DFT results

brunogeierite (iron orthogermanate); HSE; computed lowest direct bandgap: 2.45 eV; vs expt.: optical gap 2.3 eV (spinel, single crystal, approximate, optical absorption edge)
monoclinic Ca₄Al₂Si₂O₁₁ [#5]; HSE; computed band gap: 6.6 eV
trigonal Co₆H [#162]; r²SCAN; cell volume per atom: 9 Å³/atom
Ti4As3 [I-43d]; optB86b-vdW; cell volume per atom: 16 Å³/atom
tetragonal La₅AsS₄ [#139]; r²SCAN; incompressibility: 81 GPa
tetragonal FeGeSbO₆ [#102]; r²SCAN+U; heat of formation: -1.8 eV/atom
antiperovskite Nd3InN [Pm-3m], (211) surface; r²SCAN; specific surface energy: 1.2 J/m2
ScMgZr [I4/mmm]; Meep, on r²SCAN; wire-grid polarizer extinction ratio at 248 nm: 16.1 dB; 248 nm transmittance as a wire-grid polarizer: 42 %
rhombohedral Ge₅Te₆ [#166]; r²SCAN+rVV10; computed band gap: 0.0 eV
GdAgSn [P63mc]; r²SCAN; incompressibility: 76 GPa
trigonal LiGeSbTe₃ [#156]; r²SCAN; r2SCAN electron-phonon coupling constant λ at a doping of 0.1 holes per atom: 0.69; logarithmic average phonon frequency ω_log at 0.1 holes per atom in r2SCAN: 7.3 meV; superconducting T_c from an anisotropic r2SCAN calculation at a hole concentration of 0.1 per atom: 2.7 K; SC transition temperature (r2SCAN, hole-doped, 0.1 h⁺/atom): 2.6 K
tetragonal SrZnF₄ [#88]; Boltzmann equation in r²SCAN; wave-like tunneling fraction of the lattice thermal conductivity at 300 K calculated with r2SCAN: 24.3 %; lattice thermal conductivity anisotropy ratio κ_max/κ_min at 300 K (BTE, r2SCAN): 1.14; r2SCAN BTE phonon thermal conductivity κ_ph in the direction of poorest heat conduction at 300 K: 1.72 W/mK; r2SCAN average phonon linewidth-to-frequency ratio at 300 K: 5.4 %; lattice thermal conductivity (κ_xx + κ_yy + κ_zz)/3 at 300 K (r2SCAN, BTE): 1.88 W/mK